First-principles data

* SnF₄ (stannic fluoride) [Cmmm]: r2SCAN+rVV10 gap slope with pressure -48.8 meV/GPa, calculated gap slope with log volume 1.34 eV, calculated least direct gap slope with log volume 2.15 eV, hydrostatic bulk modulus 27.6 GPa
* BaMo6Te6 [P-6]: r2SCAN+rVV10 nearest neighbours (Mo–Mo) 2.63 Å, nearest neighbours (Mo–Te) 2.81 Å, nearest neighbours (Ba–Te) 3.53 Å
* V₂FeNi [P4/mmm]: r2SCAN reflectance (450 nm) 52 %, reflectance (550 nm) 53 %, reflectance (633 nm) 55 %, reflectance (650 nm) 55 %
* Sr3Ce2NpN6 [C2/m]: r2SCAN energy of formation -1.38 eV per atom
* YbRhSn [P-62m]: r2SCAN electrons per atom (filled shells, Yb 5d) 1.9, band centre from the Fermi level (filled shells, Yb 5d) -3.16 eV, electrons per atom (filled shells, Yb 4f) 13.7, band centre from the Fermi level (filled shells, Yb 4f) -0.33 eV, electrons per atom (filled shells, Rh 4d) 8.5, band centre from the Fermi level (filled shells, Rh 4d) -2.25 eV
* In(SeO₄)F [C2/m]: r2SCAN shifted to the HSE06 gap onset of direct absorption at 1 per μm 5.47 eV, calculated onset above band gap 0.88 eV, onset of direct absorption at 10 per μm 5.92 eV, direct absorption at 589 nm 0.00 per μm, efficiency of an ideal solar cell 0.5 μm thick by direct absorption 0.0 %
* Na₂BiMoF₈ [P2/m]: r2SCAN+U nearest neighbours (Mo–F) 2.05 Å, nearest neighbours (Na–F) 2.28 Å, nearest neighbours (Bi–F) 2.31 Å
* Ca₂CuAl₃ [P6₃/mmc]: r2SCAN states at the Fermi level per eV per atom of its element (Ca 3d) 0.31, states at the Fermi level per eV per atom of its element (Cu 3d) 0.091, states at the Fermi level per eV per atom of its element (Al 3p) 0.27